DFT results

r²SCAN gives Ca2RhSnGe (space group C2/m) a plasma energy ħω_p of 2.89 eV, an RMS Fermi velocity of 4.44 ×10⁵ m/s, a ρλ of 28.0 ×10⁻¹⁶ Ω m², a minimum plasma energy ħω_p of 1.75 eV, a maximum plasma frequency of 4.10 eV and a best-axis ρλ of 14.8 ×10⁻¹⁶ Ω m².
r²SCAN gives MnFeAl₄ (space group P4/mmm) a plasma energy ħω_p of 2.56 eV, an RMS Fermi velocity of 3.94 ×10⁵ m/s, a ρλ of 32.1 ×10⁻¹⁶ Ω m², a minimum plasma energy ħω_p of 0.50 eV, a maximum plasma frequency of 3.12 eV and a best-axis ρλ of 21.8 ×10⁻¹⁶ Ω m².
r²SCAN predicts that Ag₇Al₃ (space group Pm) has a plasma energy ħω_p of 6.78 eV, an RMS Fermi velocity of 10.6 ×10⁵ m/s, a ρλ of 11.8 ×10⁻¹⁶ Ω m², a minimum plasma energy ħω_p of 5.93 eV, a maximum plasma frequency of 7.33 eV and a best-axis ρλ of 10.4 ×10⁻¹⁶ Ω m².
r²SCAN predicts that CaCo2CP (space group Cmcm) has a plasma energy ħω_p of 3.57 eV, an RMS Fermi velocity of 4.37 ×10⁵ m/s, a ρλ of 17.5 ×10⁻¹⁶ Ω m², a minimum plasma energy ħω_p of 2.84 eV, a maximum plasma frequency of 4.08 eV and a best-axis ρλ of 14.1 ×10⁻¹⁶ Ω m².